Simulation summary

compound & symmetry & theory & mass per unit volume [g/cm³] & E$_{hull}$ (compound itself excluded from the hull) [meV atom⁻¹] & cohesive energy [eV atom⁻¹] & total density of states (TDOS) at E$_F$ [per eV per atom] \\
\hline
tetragonal CuMnVSe$_4$ & #91 & r2SCAN+rVV10 & 5.80 & 9 & 4.06 & 0.35 \\